DFT results

Aluminum-site barium (BaAl) in AlGa$_{3}$P$_{4}$ in #215 (ordered alloy) was studied in r2SCAN, where its shortest Ba–P bond length, q = 0 equals 2.83 Å, its magnitude of the Ba displacement from its lattice site for defect charge 0 equals 0.81 Å, its shortest Ba–P bond length, q = -1 equals 2.89 Å and its magnitude of the Ba displacement from its lattice site for defect charge -1 equals 0.61 Å.